1. Ba2SnTiO6 (space group P4mm), +1.5% shear strain between [001] and [100]: r²SCAN strain energy per atom 1.011 meV atom⁻¹, shear stress 1.611 GPa
2. Sn2Zn3Pt3 (space group Pmm2, No. 25), under uniaxial strain of +2% in the [100] direction, other dimensions fixed: MACE-MPA-0 (machine-learned potential) strain energy per atom 2.099 meV atom⁻¹, uniaxial normal stress (compression negative) 1.928 GPa